First-principles data

Crystal, Symmetry, Method, Frequency of the lowest Γ-point optical mode (negative values denote imaginary frequencies) [cm-1]
InZnFeCr, "P4mm, no. 99", SevenNet-0 (machine-learned potential), 87.04